Computed values

TiSi (titanium monosilicide) (Pnma, #62), vacancy-mediated Au diffusion, substituting for Ti, with an Ti vacancy partner, cell setting b < c < a, rich conditions bounded by the elemental phases or by spontaneous vacancy formation, other compounds neglected by PBEsol on r2SCAN geometries (remark: the same calculation in r2SCAN missed its lab check; diffusion in real samples may be far faster) → Ti-rich activation energy for diffusion via equilibrium vacancies 6.25 eV, Si-rich activation energy for diffusion via equilibrium vacancies 4.55 eV
F-precovered Ru(0001) (11.8 F per nm²) with adsorbed C2H5, periodic surface cell of 1.02 square nanometres by rev-vdW-DF2 (remark: the layer rearranges into a higher form than its reference, and a lower one may exist) → adsorbate net charge from Bader charge analysis 0.04 e, adsorption-induced work function shift Δφ -0.56 eV, highest adsorbate normal-mode frequency (harmonic approximation) 3059 1/cm
indium zinc oxide (amorphous, 1 In per 3 Zn), O atom (bonded to 1 In and 3 Zn at 1.93 to 2.13 Å), melt-quench model no. 5, without defects by LAK on r2SCAN geometries (remark: such values missed their lab check; a learned potential made the glass) → nuclear quadrupole coupling constant C_Q of ¹⁷O 1.51 MHz
N diffusion along the Σ = 9 (114)[1-10] symmetric tilt boundary in body-centered cubic Ta by PBEsol (remark: the same calculation in r2SCAN missed its lab check) → diffusion activation energy along [1-10], including any defect formation 2.02 eV, diffusion activation energy along [22-1], including any defect formation 2.02 eV, change in diffusion activation energy from bulk to boundary (direction of lowest activation energy) 0.47 eV, E_a,gb(min) − E_a,bulk + ΔE_seg -0.09 eV
P-4m2 InAlP2 doped with 1.4×10²¹ cm⁻³ Cd (12.5% of the Al sites), periodically doped ordered alloy, neutral impurities, r2SCAN cell parameters from before doping, excluding SOC by LAK on r2SCAN geometries (remark: not checked against measurements) → E_c(0.21 of Γ→Z) − E_CBM in the undoped host 0.137 eV, variation with doping of E_c − E_CBM for the valley at 0.21 of the way from Γ to Z -0.019 eV, energy of the conduction valley at R relative to the band edge in the undoped host 0.324 eV, change on doping in the energy of the conduction valley at R relative to the band edge -0.055 eV
reaction Cu(dmap)2* → Cu(CH3N(CH3)CH2CH(CH2)O)(dmap)* + H* on Al-terminated θ-CuAl2(001) precovered with 16.4 H per nm², 1.83 nm² cell, dmap: 1-dimethylamino-2-propoxide by harmonic transition-state theory on rev-vdW-DF2 (remark: this method missed its lab check on clean surfaces' barriers; the barrier may be far too high, as the path may not begin at the reactant's lowest pose; the surface itself rearranges; the layer rearranges into a higher form than its reference, and a lower one may exist; may include a further rebuilding of the surface; may be too fast, as any rise to the separated fragments isn't counted) → common logarithm of the reaction probability per surface collision from the gas phase at 300 °C, layer blocking not included -4.8
reaction SiH3CH3* → CH3* + SiH3* on Si-terminated Mo3Si(110) precovered with 7.4 CH3 per nm², periodic surface cell of 1.35 square nanometres by harmonic transition-state theory on rev-vdW-DF2 (remark: this method missed its lab check on clean surfaces' barriers; the layer has a lower arrangement that the search missed; the layer rearranges into a higher form than its reference, and a lower one may exist) → common logarithm of the reaction probability per surface collision from the gas phase at 300 °C, layer blocking not included -10.0
F-terminated m-HfO2(-111) (18.3 F nm⁻²), ligand transfer F* + Htfac → tfac* + HF (tfac = trifluoroacetylacetonate), which hands tfac to a top Hf atom (originally bonded to 5 F and 3 O), in-plane supercell area: 1.31 nm2 by RPBE//r2SCAN+rVV10 (remark: r2SCAN+rVV10 missed its lab check on barriers; includes a rearrangement after desorption; the barrier may be largely the molecule's release from another site; the starting site has a lower form; the surface is metastable, as it has a lower form) → overall energy barrier, desorption included (largest energy rise from any state to any later state) 2.39 eV